First-principles data

At the BEEF-vdW on rev-vdW-DF2 geometries level, an ordered monolayer of the alcohol C10H5F17O (R-OH → RO* + H*, R = 1H,1H,2H,2H-perfluorodecyl, H* on a surface anion) on bare anatase TiO2(101) (2.58 molecules per nm², 1 per cell) (remark: not checked against measurements; protons moved, so the layer isn't quite the equation's product) shows a SAM formation energy per molecule vs the unfunctionalized surface and gas-phase precursor (negative if exothermic) of -1.57 eV.

According to HSE06 hybrid DFT, an interstitial H atom adjacent to Sn on the Si site in low quartz (silicon dioxide) (in its lowest form at each charge) (remark: not checked against measurements) has an E_f(strained) − E_f(unstrained) for q = +1 at EF = E_VBM, hydrostatic ΔV/V0 = -1.5% of 30 meV, an E_f(strained) − E_f(unstrained) for q = +1 at EF = E_VBM, hydrostatic ΔV/V0 = +1.5% of -24 meV, an E_form(ε_biax = -2%) − E_form(ε_biax = 0), (001) plane, q = +1, EF = EV of 75 meV, an E_form(ε_biax = +2%) − E_form(ε_biax = 0), (001) plane, q = +1, EF = EV of -57 meV, a strain-induced shift in formation energy for the lowest-energy defect orientation, uniaxial stress along [100], -1% strain, q = +1, EF = E_VBM of -17 meV and a strain-induced shift in formation energy for the lowest-energy defect orientation, uniaxial stress along [100], +1% strain, q = +1, EF = E_VBM of -33 meV.

At the RPBE on rescaled r²SCAN geometries level, a substrate-free layer, 2.94 nm thick, parallel to the (110) plane of moly disilicide (MoSi2) (space group #139) (13 atomic layers, with 5.6 N atoms/nm² adsorbed in an ordered layer on the top face) (remark: this method missed its lab check on elements' work functions) shows an average work function of the top and bottom surfaces of 4.39 eV.

At the HISS level, the Cl_O defect in a-Ga-Zn-O (Ga/Zn = 1/1) (at an O site originally bonded to Ga at 1.84 Å, Ga at 1.86 Å, Zn at 1.94 Å) (remark: a learned potential made the glass; not checked against measurements; one site in one model; one of its charges may have a lower form; includes a lasting rearrangement of the glass) shows a (+/-) CTL below the CBM of 0.16 eV.

At the RPBE//r²SCAN+rVV10 level, the reaction Si2H6(g) → SiH3* + SiH3* (dissociative adsorption) at the two atoms of one dimer (bare As and bare As) on clean AlAs(001)-c(4×4)β (the dimer is the middle one of its block, 1.28 nm² cell) (remark: r2SCAN+rVV10 missed its lab check on barriers) shows a ΔE‡ relative to the adsorbed reactants of 1.70 eV, a saddle-point energy relative to the reactant asymptote of 2.04 eV and an effective barrier (largest climb from any state to a later one along the reaction path) of 2.04 eV.

At the harmonic transition-state theory on rev-vdW-DF2 level, the reaction (CH3)2NNH2* → N(CH3)2* + NH2* on Mo(110) precovered with 10.7 O per nm² (1.12 nm² cell) (remark: this method missed its lab check on clean surfaces' barriers; the layer has a lower arrangement that the search missed; any barrier to entering the layer is left out) shows a log10 of the probability of reaction per impinging gas molecule at 300 °C, provided the layer does not block it of 0.0.

According to r2SCAN meta-GGA, an interstitial H atom near the interface of an Al2O3 layer on Si(001) (0.5 Å into the amorphous Al2O3 from interface 1, the upper (001) face of Si against Al2O3, bonded to 1 O at charge +1, bonded to 1 Al at charge -1, Fermi level at the VBM of Si, against H2 molecules) (remark: one site in one model; its rebonding leaves an atom further out short of a bond; not checked against measurements) has a defect formation energy E_f for q = 0 of 0.60 eV.

At the DD-RSH-CAM level, Zn on the Ti site in rhombohedral barium titanium oxide (space group #160) (remark: a charge may not be stable) shows a (2+/+) CTL below the CBM of 4.26 eV and a (+/0) CTL below the CBM of 4.04 eV.

According to rev-vdW-DF2//r²SCAN+rVV10, the removal of one surface atom as Ru(g) on S-covered Ru(10-10) at a coverage of 4.4 S atoms/nm², starting from the clean surface (0.92 nm² cell) (remark: not checked against measurements; an upper bound; its electronic state is in doubt; r2SCAN+rVV10's magnetism here may be an artefact) has an E_rem, lowest value among the sites found, any ligands sourced from the surface of 7.93 eV.

At the r²SCAN+rVV10 level, initially bare Rh(111), after adsorbing 1.3 O per nm² (0.75 nm² cell) (remark: its electronic state is in doubt; r2SCAN+rVV10's magnetism here may be an artefact) shows an average net charge from Bader analysis per added O atom in the fcc hollow position, coordinated by 3 Rh of -0.79 e and a mean bonded O–Rh interatomic distance for added oxygen occupying an fcc hollow and attached to 3 Rh of 1.978 angstrom.

According to B2GP-PLYP-D3(BJ)//ωB97X-D3(BJ), the gas-phase ion-pair formation e⁻ + SbH2(NHtBu) → SbH2⁻ + NHtBu⁺ (rearranged) + e⁻ (remark: not checked against measurements) has a thermodynamic energy threshold E_thr at 0 K of 6.02 eV.

According to r2SCAN meta-GGA, a substrate-free layer, 3.11 nm thick, parallel to the (110) plane of copper dialuminide (CuAl2) (space group #140) (29 atomic layers, both faces Al-terminated and cut 1.35 Å above the next Al layer, with 4.9 H atoms/nm² adsorbed in an ordered layer on the top face, 300 K, current along [001]) (remark: not checked against measurements) has a width-normalized ballistic conductance of 28.6 G₀/nm, a ballistic Landauer conductance per cross-sectional area G/A of 0.714 ×10¹⁵ S/m², a (G_bal/A)/(G_bal/A)_bulk of 0.640, a bulk-normalized conductivity (CRTA, same τ as bulk) of 0.518 and a fraction of the adsorbate-free film's ballistic conductance along the same lattice direction of 0.811.

According to harmonic transition-state theory on RPBE//rev-vdW-DF2, the elementary step cyclo[CH(SiH)CHCHCHCH]* → cyclo[CH(Si)CHCHCHCH]* + H* on Si-terminated HfSi (210), axes b < c < a has a log10 k_fwd (s⁻¹) at 200 °C of 6.7, a log10 k_fwd (s⁻¹) at 300 °C of 7.9, a log10 k_fwd (s⁻¹) at 400 °C of 8.7 and a log10 of the backward rate constant in site⁻¹ s⁻¹ at 300 °C and unit coverages of 11.1.

According to HSE06 ΔSCF on r²SCAN+rVV10 geometries, a surface Ga atom (bonded to 3 O, and to N of the adsorbate; 1.1 Å below the adsorbate-free surface's top heavy atom) beside reacted SiH2(NEt2)2 (turned into C8H23N2Si (with H from the slab, on Ga and O)) on amorphous InGaZnO4 with 6.9 OH groups/nm² (coverage 0.43 per nm²) (remark: its lab check passed, but had no case like this; one small patch, and a learned potential made the glass; the surface is metastable, as it has a lower form; other products may be lower) has a XPS chemical shift of Ga 2p3/2 from the substrate component of 0.45 eV.

At the HSE06 on r²SCAN geometries level, a Zn atom (bonded to 4 O and 1 H; to 6 O without the defect; 2.05 Å from the defect) at an O vacancy holding two H (charge 0; as two H on metals; the missing O was bonded to 2 Ga and 1 Zn; nearest metals Ga at 1.7 Å, Zn at 2.6 Å, Ga at 2.6 Å, Ga at 3.1 Å and Ga at 3.1 Å) in amorphous In-Ga-Zn oxide (In:Ga:Zn = 1:2:1) (remark: such values missed their lab check; a learned potential made the glass; includes a lasting rearrangement of the glass) shows a C_Q (e²qQ/h) of ⁶⁷Zn of 19.0 MHz.

According to ωB97M-V/SMD//B3LYP-D4 with 12 explicit outer waters, [Au(C2HO4)(H2O)] dissolved in water (linear, singlet, ligand bound by 1 carboxyl O, protonated at carboxyl O; ligand, in any protonation state: oxalate) has an intrinsic atomic orbital charge summed over the explicit outer waters of 0.13 e.